transition state of the gas-phase oxidative addition Rh(hfac)(CO) + HCl → RhH(hfac)Cl(CO), singlet path, step 1 of 2; hfac: hexafluoroacetylacetonate by ωB97X-D3(BJ) => distance between the Cl and H atoms whose bond is broken in the reaction 1.34 Å, chlorine-hydrogen bond order from Mayer analysis for the bond that the reaction breaks 0.81, Rh–Cl separation for the bond created by the reaction 2.42 Å, Rh-Cl Mayer bond order (bond formed by the reaction) 0.52, Rh–H separation for the bond created by the reaction 2.00 Å, Rh-H Mayer bond order (bond formed by the reaction) 0.18